With DFT (r2SCAN), we obtain for Cu2 Fe1 S3 (Imm2, no. 44) a calculated density of 4.34 g/cm3, an energy above the lowest-energy combination of other phases of 19 meV per atom, a cohesive energy per atom of 3.99 eV per atom and a density of states at the Fermi level of 0.66 per eV per atom. With DFT (r2SCAN), we obtain for Mn2 Rh1 Ti1 (P4/nmm, no. 129) a calculated density of 7.38 g/cm3, an energy above the lowest-energy combination of other phases of 88 meV per atom, a cohesive energy per atom of 4.52 eV per atom and a density of states at the Fermi level of 0.45 per eV per atom. With r²SCAN+rVV10, we obtain for Co1 N4 Sc2 V1 (P2₁/c, no. 14) a calculated density of 5.47 g/cm3, an energy above the lowest-energy combination of other phases of 82 meV per atom, a cohesive energy per atom of 6.10 eV per atom and a density of states at the Fermi level of 0.02 per eV per atom. With DFT (r2SCAN), we obtain for Ba3 In1 P4 W1 (P-1, no. 2) a calculated density of 5.31 g/cm3, an energy above the lowest-energy combination of other phases of 110 meV per atom, a cohesive energy per atom of 4.22 eV per atom and a density of states at the Fermi level of 0.51 per eV per atom. Calculations on B2 CoGa (Pm-3m) with DFT (r2SCAN) yield a calculated density of 9.17 g/cm3, an energy above the lowest-energy combination of other phases of -10 meV per atom, a cohesive energy per atom of 3.97 eV per atom and a density of states at the Fermi level of 0.31 per eV per atom. With DFT (r2SCAN), we obtain for Ge1 Sc1 V2 (P4/mmm, no. 123) a calculated density of 5.35 g/cm3, an energy above the lowest-energy combination of other phases of 45 meV per atom, a cohesive energy per atom of 4.79 eV per atom and a density of states at the Fermi level of 0.59 per eV per atom. Calculations on BaSrAu2As2 (Pmma) with r²SCAN+rVV10 yield a calculated density of 8.27 g/cm3, an energy above the lowest-energy combination of other phases of 9 meV per atom, a cohesive energy per atom of 4.04 eV per atom and a density of states at the Fermi level of 0.03 per eV per atom. Calculations on CsK4BaMg8Ga8(NO)F48·2H2O (P1) with DFT (r2SCAN) yield a calculated density of 3.33 g/cm3, an energy above the lowest-energy combination of other phases of 19 meV per atom and a cohesive energy per atom of 4.43 eV per atom.